{"formula": "TaW2SnS8", "case": "two-dimensional (2D) nanosheet", "xc": "BLYP", "electronic DOS in a window of about ±0.4 eV centered on the Fermi energy [states/eV per atom]": 0.302}
{"formula": "Hf2WTiO8", "sg": "Cmm2", "case": "(010) surface, 10.1 Å film", "xc": "hybrid DFT (HSE06)", "maximum local spin moment [μB]": 0.632}
{"formula": "AmI2 (americium diiodide)", "sg": "P21/c", "xc": "DFT (PBEsol)", "ΔH_f [eV atom⁻¹]": -1.56}
{"formula": "MgCd2O3", "sg": "Cmc21", "case": "(100) surface plane, 15.8 Å slab", "xc": "sX-LDA", "VBM depth below vacuum [eV]": 6.71}
{"formula": "Ta3W", "sg": "P4/mmm", "xc": "DFT (r2SCAN)", "bulk modulus B [GPa]": 228}
{"formula": "Ni2Au3CuSn6", "sg": "P-3m1", "xc": "hybrid DFT (HSE06)", "electronic DOS in a window of about ±0.4 eV centered on the Fermi energy [states/eV per atom]": 0.323}
{"formula": "Ti5NiGa4", "sg": "P4/mmm", "case": "(110) surface, 5.9 Å film", "xc": "hybrid DFT (HSE06)", "remark": "doubtful", "electronic DOS in a window of about ±0.2 eV centered on the Fermi energy [states/eV per atom]": 0.583}
{"formula": "Zr3TiAs4", "sg": "P3m1", "case": "(11-20) surface, 5.6 Å film", "xc": "DFT (r2SCAN)", "work function [eV]": 4.10}
{"formula": "CaAl2Se4", "sg": "I422", "case": "(100) surface, 7.4 Å film", "xc": "GW (G₀W₀@r2SCAN)", "calculated minimum direct energy gap [eV]": 5.037}
{"formula": "Ca4Pt3", "sg": "R-3m", "case": "neutral calcium vacancy (5-fold site), supercell of 28 atoms", "xc": "r2SCAN+SOC", "electronic DOS in a window of about ±0.4 eV centered on the Fermi energy [states/eV per atom]": 0.334}
{"formula": "V3Ga2N", "sg": "P4132", "case": "nitrogen-site chlorine, 1 in every 4 substituted", "xc": "mBEEF", "remark": "doubtful: it includes the strain energy of another functional's geometry", "substitution energy [eV]": 3.61}
{"formula": "BaGeAs2O8", "sg": "C2/m", "case": "neutral oxygen vacancy (site 1 of 3), vs. pure elements, 36 atoms/cell", "xc": "MACE-MPA-0 (machine-learned potential)", "E_form [eV]": 2.06}
{"formula": "SrCu3O4", "sg": "P4/mmm", "case": "neutral Cu vacancy (site 1 of 2), 32-atom cell, from the pure elements", "xc": "PET-OMat-S (machine-learned potential)", "E_form [eV]": 1.46}
{"formula": "Al2TeSe4", "sg": "I4/m", "xc": "DFT (r2SCAN)", "average electron effective mass [m_e]": 0.72}
{"formula": "CoC4N2H8O4", "sg": "C2/m", "case": "neutral carbon vacancy (3-fold site), supercell of 38 atoms", "xc": "optB86b-vdW+U", "net spin magnetisation per cell [μB]": 6, "maximum local spin moment [μB]": 2.716}
{"formula": "BaIrPdO6", "sg": "P312", "case": "(11-20) surface plane, 5.2 Å slab", "xc": "DFT (PBEsol)", "average nearest-neighbor distance [Å]": 1.893, "extent of the slab's atomic coordinates along the surface normal [Å]": 6.078, "shortest interatomic distance [Å]": 1.714}